Calculated properties

When the reaction Ir(EtCp)(cod)* → Ir(cyclo[C(CHCH3)CHCHCHCH])(cod)* + H* on Ir(111) precovered with 3.7 NH per nm² (1.61 nm² cell, cod: 1,5-cyclooctadiene) is calculated with RPBE//rev-vdW-DF2 (remark: the search may have missed a lower arrangement of the layer; the reactant is unbound in this method, so this means little), the activation barrier from the adsorbed reactant is 1.51 eV.

We ran rev-vdW-DF2 on the conversion of surface-bound Si₂H₆ to surface-bound SiH₃SiH₂ and one H adatom on Rh(111) with acac preadsorbed at an areal density of 1.9 nm⁻² (1.57 nm² cell, acac: acetylacetonate) (remark: this method missed its lab check on clean surfaces' barriers; an adsorbed state may be short-lived; only a state on top of the layer, and a chemisorbed one may have been missed; it may split as it lands; the saddle is mainly another motion than the bond's breaking) and found that its activation barrier from the adsorbed reactant is 0.42 eV.

When *CH₃NCH → *CH₃NC + *H on the Al/Rh-terminated RhAl(110) facet is calculated with r2SCAN+rVV10//rev-vdW-DF2 (remark: the same calculation in rev-vdW-DF2 missed its lab check; a much lower path may exist), the activation barrier from the adsorbed reactant is 1.15 eV.

When the reaction CCCHCHCHO* → CHCHCHCC* + O* on Cu(111) is calculated with RPBE//rev-vdW-DF2, the activation barrier from the adsorbed reactant is 1.92 eV.

When the surface reaction Ta(NH₂)Cl(ads) → Ta(HCl)(NH)(ads) on N-terminated ε-TaN(101̄1) is calculated with RPBE//rev-vdW-DF2, the activation barrier from the adsorbed reactant is 3.09 eV.

We ran RPBE//rev-vdW-DF2 on the dissociation of adsorbed BH₂F into adsorbed BHF and H on Mo(321) and found that its activation barrier from the adsorbed reactant is 0.13 eV and its energy of the transition state relative to the gas-phase reactant is -1.26 eV.

We ran r2SCAN+rVV10//rev-vdW-DF2 on *MoBr₂ → *MoBr + *Br on t-MoSi₂(112) (tetragonal phase, Si-terminated) (remark: the same calculation in rev-vdW-DF2 missed its lab check) and found that its activation barrier from the adsorbed reactant is 0.64 eV.

When Al(CH₃)₂Cl(ads) → Al(CH₃)₂(ads) + Cl(ads) on Al-terminated θ-phase CuAl₂(001) is calculated with optB88-vdW//rev-vdW-DF2 (remark: the same calculation in rev-vdW-DF2 missed its lab check), the activation barrier from the adsorbed reactant is 0.42 eV and the energy of the transition state relative to the gas-phase reactant is -0.97 eV.

When the reaction Ru(Me-amd)2* → Ru(CH3NC(CH3)NCH2)(Me-amd)* + H* on Ru(0001) (Me-amd: N,N'-dimethylacetamidinate) is calculated with rev-vdW-DF2 (remark: this method missed its lab check), the activation barrier from the adsorbed reactant is 0.44 eV.

When *SiClF₃ → *SiClF₂ + *F on the Co/Si-terminated CoSi(100) facet is calculated with optB88-vdW//rev-vdW-DF2 (remark: the same calculation in rev-vdW-DF2 missed its lab check; only an estimate, as no saddle converged), the activation barrier from the adsorbed reactant is 0.61 eV and the energy of the transition state relative to the gas-phase reactant is 0.14 eV.

When the reaction W(CH3)3(CH)* → W(CH3)3* + CH* on W(110) is calculated with RPBE//rev-vdW-DF2, the activation barrier from the adsorbed reactant is 0.70 eV.

When the reaction CH2N* → CH2* + N* on Si-terminated C54-TiSi2(111) is calculated with r2SCAN+rVV10//rev-vdW-DF2 (remark: the same calculation in rev-vdW-DF2 missed its lab check), the activation barrier from the adsorbed reactant is 0.90 eV.

When *CH₃C → *CH₃ + *C on δ-Ni₂Si(100) (Ni-terminated, cell axes b < a < c) is calculated with r2SCAN+rVV10//rev-vdW-DF2 (remark: the same calculation in rev-vdW-DF2 missed its lab check), the activation barrier from the adsorbed reactant is 1.37 eV.

We ran r2SCAN+rVV10//rev-vdW-DF2 on the elementary step CH₂OH* → HCHO* + H* on the Si-terminated (011) surface of MnP-type RhSi (axes b < a < c) (remark: the same calculation in rev-vdW-DF2 missed its lab check) and found that its activation barrier from the adsorbed reactant is 0.71 eV.

When the elementary step SiI₂N(C(CH₃)(NCH(CH₃)₂))(CH(CH₃)₂)* → SiIN(C(CH₃)(NCH(CH₃)₂))(CH(CH₃)₂)* + I* over NiSi₂(111) with Si termination is calculated with optB88-vdW//rev-vdW-DF2 (remark: the same calculation in rev-vdW-DF2 missed its lab check), the activation barrier from the adsorbed reactant is 0.34 eV.

When the reaction CH3C(CH)C(CH2)CH2* → CH3C(C)C(CH2)CH2* + H* on Al-terminated RuAl(100) is calculated with RPBE//rev-vdW-DF2, the activation barrier from the adsorbed reactant is 1.81 eV.

We ran r2SCAN+rVV10//rev-vdW-DF2 on the reaction of adsorbed MoO(NH₂)Cl₄ to form adsorbed MoO(HCl)(NH)Cl₃ at the molybdenum/nitrogen-terminated (001) face of beta-phase Mo₂N (remark: the same calculation in rev-vdW-DF2 missed its lab check; may include the slab's own magnetism) and found that its activation barrier from the adsorbed reactant is 2.04 eV.

When SiHF* → SiH* + F* on the Si-terminated TaSi₂(101̄2) surface is calculated with r2SCAN+rVV10//rev-vdW-DF2 (remark: the same calculation in rev-vdW-DF2 missed its lab check; the surface itself rearranges), the activation barrier from the adsorbed reactant is 0.70 eV.

We ran optB88-vdW//rev-vdW-DF2 on the reaction cyclo[CH2CH2CH2CH2CH]* → cyclo[CH2CH2CH2CHCH]* + H* on Ni/Si-terminated NiSi(010) (axes b < a < c) (remark: the same calculation in rev-vdW-DF2 missed its lab check) and found that its activation barrier from the adsorbed reactant is 1.05 eV.

We ran rev-vdW-DF2 on Al(CH₃)₂Cl* → Al(CH₃)Cl* + CH₃* on the Al-terminated γ-TiAl (110) surface (remark: this method missed its lab check) and found that its activation barrier from the adsorbed reactant is 0.08 eV and its energy of the transition state relative to the gas-phase reactant is -1.22 eV.

When Al–Cl bond cleavage in Al(N(CH₃)₂)Cl₂* yielding Al(N(CH₃)₂)Cl* and Cl* on the Al/Sc termination of Al₃Sc(111) is calculated with RPBE//rev-vdW-DF2, the activation barrier from the adsorbed reactant is 0.31 eV and the energy of the transition state relative to the gas-phase reactant is -0.51 eV.

When the reaction TaCp(CO)3* → Ta(CO)3* + (Cp)* on Al-terminated Al3Ta(110) is calculated with r2SCAN+rVV10//rev-vdW-DF2 (remark: the same calculation in rev-vdW-DF2 missed its lab check; the path may rise further; only an estimate, as no saddle converged), the activation barrier from the adsorbed reactant is 1.66 eV.

We ran optB88-vdW//rev-vdW-DF2 on the reaction CH3CH2CH3* → CH3CH2CH2* + H* on Si-terminated tetragonal WSi2(112) (remark: the same calculation in rev-vdW-DF2 missed its lab check) and found that its activation barrier from the adsorbed reactant is 1.52 eV and its energy of the transition state relative to the gas-phase reactant is 1.12 eV.

When the surface reaction Co(CH₂CHCH₂)(CO)₃_ads → Co(CO)₃_ads + CH₂CHCH₂_ads on CoSi₂(111), Si termination is calculated with optB88-vdW//rev-vdW-DF2 (remark: the same calculation in rev-vdW-DF2 missed its lab check; an adsorbed state has a lower form, perhaps behind a barrier; DFT didn't follow the whole path), the activation barrier from the adsorbed reactant is 0.86 eV.

When IrF_ad → Ir_ad + F_ad on IrAl (110) (Al/Ir termination) is calculated with rev-vdW-DF2 (remark: this method missed its lab check), the activation barrier from the adsorbed reactant is 1.03 eV.

When the reaction SiH2OCH3* → SiHOCH3* + H* on Si-terminated ZrSi2(021) (axes c < a < b) is calculated with r2SCAN+rVV10//rev-vdW-DF2 (remark: the same calculation in rev-vdW-DF2 missed its lab check), the activation barrier from the adsorbed reactant is 0.54 eV.

When *CH₃CH(CH₃)NCHCHNC(CH₂)CH₃ → *CH₃CH(CH₃)NCHCHNC(CH)CH₃ + *H on the Al/Co-terminated CoAl(110) facet is calculated with rev-vdW-DF2 (remark: this method missed its lab check; the program warned about an electronic state), the activation barrier from the adsorbed reactant is 0.25 eV and the energy of the transition state relative to the gas-phase reactant is -3.70 eV.

We ran rev-vdW-DF2 on formation of cyclo[CCHCHCHCHCH]* and H* from cyclo[CCHCH₂CHCHCH]* on the Co(0001) facet (remark: this method missed its lab check) and found that its activation barrier from the adsorbed reactant is 0.62 eV.

When Ni(CH₂CHCH₂)* dissociation to Ni(CH₂CHCH)* and H* on the Al/Ni-terminated NiAl(110) surface at a preadsorbed Al(CH₃) coverage of 6.4 nm⁻² (0.94 nm² surface supercell) is calculated with RPBE//rev-vdW-DF2 (remark: the layer rearranges into a higher form than its reference, and a lower one may exist), the activation barrier from the adsorbed reactant is 1.20 eV and the energy of the transition state less that on the clean surface, both relative to the gas is 0.91 eV.

When the reaction Pt(acac)* → Pt(CH3C(O)CHC(CH2)O)* + H* on Pt(111) (acac: acetylacetonate) is calculated with r2SCAN+rVV10//rev-vdW-DF2 (remark: the same calculation in rev-vdW-DF2 missed its lab check), the activation barrier from the adsorbed reactant is 0.58 eV.

When the reaction CH3O* → CH3* + O* on Si/Ti-terminated Ti5Si3(0001) is calculated with optB88-vdW//rev-vdW-DF2 (remark: the same calculation in rev-vdW-DF2 missed its lab check; the program warned about an electronic state), the activation barrier from the adsorbed reactant is 0.90 eV.

When the elementary step chain-C6* → 2 CCC* on NbSi₂(101̄2) (Si termination) (chain-C6: a chain of bare carbon atoms) is calculated with optB88-vdW//rev-vdW-DF2 (remark: the same calculation in rev-vdW-DF2 missed its lab check; the surface itself rearranges), the activation barrier from the adsorbed reactant is 1.62 eV.